PET-OMat-S (machine-learned potential) run on ScZr3 in P4/mmm finished: volume = 23 Å³/atom
vdW-DF-C09 run on RhCuAl4 in P3m1 finished: volume = 15 Å³/atom